We ran optB88-vdW on PbBrF [P4/nmm] and found that its theoretical minimum direct band gap is 2.56 eV. We ran HSE06 hybrid DFT on lorándite AsS2Tl and found that its theoretical minimum direct band gap is 2.53 eV. As measured, it has a band gap of 1.8 eV (lorandite). We ran G₀W₀@r²SCAN on AsK3Nb2Se11 [Cc] (on the r2SCAN+rVV10 structure) and found that its theoretical minimum direct band gap is 2.31 eV. When BeTe [F-43m] (on the r2SCAN structure) is calculated with QSGW with the vertex, the theoretical minimum direct band gap is 5.11 eV. When it is measured, the smallest direct gap is 4.1 eV (zinc blende, 300 K, optical reflection).